Within SevenNet-0 (machine-learned potential), Ga<sub>4</sub>B<sub>2</sub>N<sub>4</sub>AsP (space group Cm) is found to have an isotropic shear modulus μ (Hill approximation) of 29.85 GPa, an E<sub>Hill</sub> of 81.83 GPa, a maximum phonon frequency at Γ (simulation cell) of 839.6 cm-1, an enthalpy of mixing ΔH<sub>mix</sub> from the Imm2 end members Ga<sub>2</sub>BN<sub>2</sub>P and Ga<sub>2</sub>BN<sub>2</sub>As of 7.387 meV per atom, a ν (Hill average) of 0.371 and a H<sub>V</sub> (empirical estimate) of 4.508 GPa.

Within MACE-MPA-0 (machine-learned potential), HfMn<sub>4</sub>As<sub>2</sub> (space group P4<sub>2</sub>/mnm) is found to have an isotropic shear modulus μ (Hill approximation) of 61.85 GPa, an E<sub>Hill</sub> of 159.9 GPa, a second-order elastic constant C<sub>11</sub> of 186.9 GPa, a second-order elastic constant C<sub>12</sub> of 90.16 GPa, a second-order elastic constant C<sub>13</sub> of 98.15 GPa and a second-order elastic constant C<sub>33</sub> of 213.6 GPa.